Calculated properties

crystal & functional & conduction-band effective mass [m₀] \\
\hline
zincblende BePo & TASK & 0.34 \\